We ran DFT-PBE on a substitutional Cl impurity at the C site in CCa2Si3 (No. 155) (substitution level 1/4) and found that its ΔE_sub is -1.73 eV. We ran DFT-r2SCAN on C substituting for Si in Pd2SiGe (Pmc21) (1 in 8) (remark: doubtful: it includes the strain energy of another functional's geometry) and found that its ΔE_sub is 4.13 eV. We ran PET-MAD-S 1.6 (machine-learned potential) on a substitutional Al impurity at the Si site (site 1 of 3) in 6H-silicon carbide (substitution level 1/24) and found that its ΔE_sub is 1.14 eV. When a substitutional Mo impurity at the W site in NbS2Se2W (No. 187) (substitution level 1/4) is calculated with DFT (LDA) (remark: doubtful: it includes the strain energy of another functional's geometry), the ΔE_sub is -0.27 eV. When a substitutional Ni impurity at the Cu site in pyrite-type copper diselenide (substitution level 1/8) is calculated with DFT-r2SCAN (remark: doubtful: it includes the strain energy of another functional's geometry), the ΔE_sub is -0.51 eV. We ran DFT-r2SCAN on Se substituting for As in Ga4P2AsSb (R3m) (1 in 4) (remark: doubtful) and found that its ΔE_sub is 0.50 eV. We ran revPBE on a substitutional La impurity at the Ba site (13-fold site) in Ba5Si3 (No. 130) (substitution level 1/20) (remark: doubtful: it includes the strain energy of another functional's geometry) and found that its ΔE_sub is -0.08 eV. When a substitutional S impurity at the N site (site 2 of 2) in β-silicon nitride (No. 176) (substitution level 1/24) is calculated with LAK (remark: doubtful: it includes the strain energy of another functional's geometry), the ΔE_sub is 6.55 eV. When a substitutional Sb impurity at the Zr site in a sheet of NTe2TiZr (substitution level 1/7) is calculated with PET-OMAD-S (machine-learned potential), the ΔE_sub is 4.65 eV. When a substitutional N impurity at the O site (site 2 of 3) in BaTiO3 (barium titanate) (No. 25) (1-in-24 doping, with +0.8% equibiaxial strain parallel to (100)) is calculated with SevenNet-0+D3(BJ) (machine-learned potential), the ΔE_sub is 4.64 eV. When a substitutional Ge impurity at the As site in omeiite (As2Os) (No. 58) (substitution level 1/16) is calculated with DFT-r2SCAN, the ΔE_sub is 1.04 eV. When a substitutional Ni impurity at the Mn site in AsBiCaMn (No. 119) (+3% biaxial strain in the (001) plane (indexed on the ordered cell), 1 in 10) is calculated with DFT (LDA) (remark: doubtful: it includes the strain energy of another functional's geometry), the ΔE_sub is -0.28 eV. We ran DFT-PBE on a substitutional C impurity at the N site (site 2 of 4) in ordered Mo0.5W0.5N (No. 156) (substitution level 1/16) and found that its ΔE_sub is -0.05 eV. We ran rev-vdW-DF2 on a substitutional Bi impurity at the W site in ordered W0.5Mo0.5STe (No. 156) (substitution level 1/4) and found that its ΔE_sub is 3.79 eV. We ran PBE+D3(BJ) on a substitutional Sb impurity at the Te site (site 2 of 2) in ordered W0.75Mo0.25Se1.5Te0.5 (No. 156) (substitution level 1/8) and found that its ΔE_sub is 1.05 eV. We ran PET-OMat-S (machine-learned potential) on a substitutional Mn impurity at the Co site in CoNiSi4 (No. 123) (substitution level 1/4) and found that its ΔE_sub is 1.05 eV. We ran DFT (LDA) on a substitutional Ru impurity at the Co site in Be2CoMn (No. 225) (substitution level 1/8) (remark: doubtful: it includes the strain energy of another functional's geometry) and found that its ΔE_sub is 0.56 eV. When a substitutional Te impurity at the Br site (next to 1 Cr and 2 Cu) in Br4CrCu (No. 10) (substitution level 1/16) is calculated with rVV10, the ΔE_sub is 1.37 eV. When a substitutional Cd impurity at the Ag site in Ag2Na (No. 191) (substitution level 1/18) is calculated with DFT-PBEsol (remark: doubtful), the ΔE_sub is -0.23 eV. We ran DFT-PBEsol on a substitutional Zn impurity at the Ga site (site 1 of 2) in ordered In0.2Ga0.4Al0.4As (No. 8) (substitution level 1/6) (remark: doubtful) and found that its ΔE_sub is 0.57 eV. We ran DFT-PBE on a substitutional P impurity at the S site in BaNa2S2 (No. 164) (substitution level 1/12) (remark: doubtful: it includes the strain energy of another functional's geometry) and found that its ΔE_sub is 3.43 eV. We ran vdW-DF-C09 on a substitutional Al impurity at the Sn site in tetragonal tin monoxide (1-in-16 doping, with -0.75% equibiaxial strain parallel to (001)) (remark: doubtful: it includes the strain energy of another functional's geometry) and found that its ΔE_sub is -1.37 eV. When Pd substituting for Zr (site 1 of 2) in HfZr3O8 (Immm) (1 in 6) is calculated with DFT-PBE, the ΔE_sub is 9.94 eV. When a substitutional In impurity at the Ti site in S4SnTi (No. 164) (substitution level 1/4) is calculated with MACE-MPA-0 (machine-learned potential) (remark: doubtful: it includes the strain energy of another functional's geometry), the ΔE_sub is 2.96 eV.